Simulation summary

We ran DFT-r2SCAN on GaV3 in Cmcm, orthorhombic and found that its elastic constant C44 is 67.2 GPa, its elastic constant C55 is 102 GPa and its elastic constant C66 is 86.3 GPa.
When BaSn(PO4)2 in C2/m is calculated with DFT-r2SCAN, the electron effective mass along b is 0.50 mₑ, the electron m* at 31° relative to the a axis is 0.78 mₑ and the electron effective mass along a direction 31° from the reciprocal axis c* is 0.86 mₑ.
We ran r2SCAN+rVV10 shifted to the HSE06 gap on C36H30I2P2Pd in P-1 and found that its 589 nm refractive index for polarization 47° off the c-axis is 1.94, its refractive index at 589 nm for light polarized at 46° to a is 1.97 and its RI at 589 nm (vibration direction 17° from b) is 1.98.
We ran DFT-r2SCAN on Ir9VNb2 in P4/mmm, tetragonal and found that its NN Ir–Ir separation is 2.69 angstrom, its dNN(V–Ir) is 2.69 angstrom and its dNN(Nb–Ir) is 2.74 angstrom.
We ran r2SCAN+rVV10 on Zr6RuCl15 in Im-3m and found that its average Bader volume of Zr is 13.0 Å³, its average Bader volume of Ru is 25.1 Å³ and its average Bader volume of Cl is 29.3 Å³.
When Cs2PbSe2O6 in R-3m, rhombohedral is calculated with r2SCAN shifted to the HSE06 gap, the n⊥c (λ = 589 nm) is 1.93 and the refractive index nc at 589 nm is 1.80.
When C5H10N7NaO2 in P-1 is calculated with r2SCAN+rVV10, the hydrogen 1s occupation number per atom is 0.6 and the H 1s-band center vs. VBM (occupied states) is -5.36 eV.
When RhNiGe2 in Pmc2_1, orthorhombic is calculated with DFT-r2SCAN, the lightness (L*) is 77, the a* (CIELAB colour) is 0.00, the b* coordinate in CIELAB colour space is 2 and the C* (CIELAB color) is 2.